ordered GeZnSe0.5Te1.5 (space group P3m1, no. 156), lattice parameters set to Sn2Zn2SeTe3 values
functional: rev-vdW-DF2
remark: doubtful: the gap is so narrow that the bands may be crossed or inverted
computed band gap: 0.0 eV

V3Cr3Ge2 (space group Pmm2, no. 25)
functional: PET-OMat-S (machine-learned potential)
volume: 13 Å³ per atom

ordered As2Te1.5S1.5 (space group Cm, no. 8), +2.4% equibiaxial strain in (001), other strain components zero
functional: MACE-MPA-0+D3(BJ) (machine-learned potential)
energy relative to the unstrained cell: 6.138 meV/atom
mean in-plane stress, positive in tension: 1.512 GPa

Sr3HfMn2O9 (space group P-3m1, no. 164)
functional: HSE06
energy of formation: -2.7 eV per atom

CoFeAl (space group I4mm, no. 107)
functional: PBEsol
volume: 11 Å³ per atom

MnFe2PtPd2 (space group P2/m)
functional: PET-OMat-S (machine-learned potential)
remark: not the ground state
shear modulus (Hill average): 71.08 GPa
Young's modulus (Hill average): 185.2 GPa
Poisson's ratio (Hill average): 0.303
longitudinal speed of sound in a polycrystal: 4.739 km/s
transverse speed of sound in a polycrystal: 2.521 km/s
elastic Debye temperature: 346.2 K

Nb3Ru5Ni4 (space group Pmmm)
functional: PBEsol
energy of formation: -0.2 eV per atom

InCuO (space group P21/m, no. 11), at a pressure of 3 GPa
functional: r²SCAN
computed band gap: 0.0 eV

Ti3GaC (space group Pm-3m, no. 221)
functional: PBEsol
Poisson's ratio (Hill average): 0.237
longitudinal speed of sound in a polycrystal: 7.559 km/s
transverse speed of sound in a polycrystal: 4.437 km/s
elastic Debye temperature: 608.0 K

YNbGe (space group I4/mmm, no. 139)
functional: r²SCAN
volume: 21 Å³ per atom

TaWCo4 (space group P-3m1, no. 164)
functional: EAM (force field)
bulk modulus: 207 GPa

InCdGaF6 (space group P312, no. 149)
functional: SCAN+rVV10
onset of strong absorption (10 per μm): 3.683 eV
reflectance at 589 nm: 6.986 %
refractive index at 589 nm: 1.718
extinction coefficient at 589 nm: 0.000
refractive index at 193 nm: 1.528
extinction coefficient at 193 nm: 0.517